Simulation summary

Formula, Space group, Functional, Volume per atom [Å³ per atom]
RuAl5, P4/mmm, r2SCAN, 15.2
Al₄N₃As, No. 8, PBEsol, 13.0